First-principles data

tetragonal In₂BeSiN₄ in I4̄2m by r2SCAN => directional harmonic mean hole mass ⟨1/mh*⟩⁻¹ 0.441 mₑ
rhombohedral ZnMg₂Cd₂Se₅ in R3m by optB86b-vdW => directional harmonic mean hole mass ⟨1/mh*⟩⁻¹ 0.330 mₑ
monoclinic MgGeSbAsO₈ in Cm by optB88-vdW (remark: doubtful) => directional harmonic mean hole mass ⟨1/mh*⟩⁻¹ 1.445 mₑ
AlNbO4 in F-43m by AM05 (remark: doubtful) => directional harmonic mean hole mass ⟨1/mh*⟩⁻¹ 2.345 mₑ
orthorhombic CdMgY₂Cs₂Se₆ in Amm2 by r2SCAN => directional harmonic mean hole mass ⟨1/mh*⟩⁻¹ 0.674 mₑ
tetragonal In₅P₂As₃ in I4̄m2 by r²SCAN+D4 => directional harmonic mean hole mass ⟨1/mh*⟩⁻¹ 0.092 mₑ
monoclinic GaAlCu₂I₈ in C2 by BEEF-vdW (remark: doubtful) => directional harmonic mean hole mass ⟨1/mh*⟩⁻¹ 1.570 mₑ
Al4AsSb3 in Amm2 by TASK => directional harmonic mean hole mass ⟨1/mh*⟩⁻¹ 0.246 mₑ
rhombohedral InK₂CsCl₆ in R3 by SG4 (remark: doubtful) => directional harmonic mean hole mass ⟨1/mh*⟩⁻¹ 5.423 mₑ
Sr2MnTeO6 in Fm-3m by HSE12s (remark: not the ground state; doubtful) => directional harmonic mean hole mass ⟨1/mh*⟩⁻¹ 0.682 mₑ
orthorhombic Ga₂SrS₂Se₂ in Cccm by optB88-vdW => directional harmonic mean hole mass ⟨1/mh*⟩⁻¹ 0.769 mₑ
rhombohedral Mg₄HgSe₂Te₃ in R3m by mBEEF => directional harmonic mean hole mass ⟨1/mh*⟩⁻¹ 0.270 mₑ
CrGeF6 in R-3 by HISS => directional harmonic mean hole mass ⟨1/mh*⟩⁻¹ 4.446 mₑ, maximum local spin moment 3.410 μB
HgCd3S3Se in R3m by LDA => directional harmonic mean hole mass ⟨1/mh*⟩⁻¹ 0.133 mₑ
trigonal V₂TiBaO₈ in P3̄m1 by MS0 (remark: doubtful) => directional harmonic mean hole mass ⟨1/mh*⟩⁻¹ 2.196 mₑ
triclinic Li₅NaCl₃Br₃ in P1 by BEEF-vdW (remark: doubtful) => directional harmonic mean hole mass ⟨1/mh*⟩⁻¹ 1.922 mₑ
monoclinic RhNaRb₂I₅Br in Cm by r2SCAN => directional harmonic mean hole mass ⟨1/mh*⟩⁻¹ 1.246 mₑ, maximum zone-centre phonon frequency ω_max of the modelled cell 214.8 cm⁻¹, ΔH_mix relative to Rb₂NaRhBr₆ (P3̄m1) and Rb₂NaRhI₆ (P3̄m1) 1.606 meV atom⁻¹
orthorhombic HgMg₃S₄ in Cmmm by rMGGAC (remark: doubtful) => directional harmonic mean hole mass ⟨1/mh*⟩⁻¹ 0.520 mₑ
tetragonal Zn₄S₂SeTe in I4̄ by LDA => directional harmonic mean hole mass ⟨1/mh*⟩⁻¹ 0.299 mₑ, polycrystalline shear modulus in the Voigt-Reuss-Hill approximation 32.57 GPa, polycrystalline Young's modulus (Hill) 85.10 GPa, C11 100.5 GPa, C12 59.08 GPa
orthorhombic SrCO₃ in Imm2 by LDA (remark: doubtful) => directional harmonic mean hole mass ⟨1/mh*⟩⁻¹ 3.528 mₑ
orthorhombic ZrAgScS₄ in Imma by TASK => directional harmonic mean hole mass ⟨1/mh*⟩⁻¹ 0.445 mₑ
rhombohedral GaSbO₃ in R3m by LMBJ (remark: doubtful) => directional harmonic mean hole mass ⟨1/mh*⟩⁻¹ 1.944 mₑ
In3GaSe4 in R3m by LDA (remark: doubtful: the gap is so narrow that the bands may be inverted) => directional harmonic mean hole mass ⟨1/mh*⟩⁻¹ 0.085 mₑ
monoclinic PtSeBr₂ in P2₁/m by TPSS => directional harmonic mean hole mass ⟨1/mh*⟩⁻¹ 1.183 mₑ